Computed values

monoclinic Ag₂HgSiS₃Te [Cm]
functional: HSE06
remark: without LO-TO splitting
highest Γ-point phonon frequency: 504 cm-1

MoCrN [P4/nmm]
functional: r2SCAN
volumetric mass density: 8.486 g/cc
avg. NN distance rNN: 2.030 Å
cell parameter a: 2.953 Å
c-axis lattice parameter: 7.267 Å
avg. NN distance at the Mo site (5 neighbors): 2.146 Å

spinel cadmium aluminate, applied [110]–[001] shear of +4.5%
functional: r2SCAN
remark: without LO-TO splitting
highest Γ-point phonon frequency: 790 cm-1

Cu3Au-type Pt₃In
functional: optB86b-vdW
remark: without LO-TO splitting
highest Γ-point phonon frequency: 182 cm-1

hexagonal niobium nitride Nb₃N [P-6m2]
functional: HSE06
mean density of states in a window of roughly ±0.2 eV centred on EF: 0.590 states/eV per atom
average vF: 4.847 10⁵ m/s

monoclinic lead cadmium tin selenide PbCdSn₂Se₄ [C2/m]
functional: HSE06
shortest bond length from Pb to its first coordination sphere: 3.054 Å
first-shell Pb bond distance (max.): 3.063 Å

BeCd3Se2Te2 [Pmm2]
functional: SevenNet-l3i5 (machine-learned potential)
lowest Γ-point phonon frequency excluding acoustic modes (imaginary reported as negative): 27.21 cm-1

orthorhombic cesium gold chloride Cs₂AuCl [Cmcm], biaxially strained by -1.2% in the (001) plane
functional: HSE06
computed bandgap: 1.14 eV